Simulation summary

[PBEsol] SrAu2Ag2 in I4/mmm, tetragonal: electronic density of states near the Fermi level (within about 0.4 eV) = 0.340 states/eV per atom
[MS-B86bl] Sr2Ir3AgGe4 in C222, orthorhombic, neutral vacancy on the iridium sublattice (4-fold site), 30-site supercell, all Δμ = 0 relative to the elemental phases (remark: doubtful: it includes the strain energy of another functional's geometry): E_f = 0.5 eV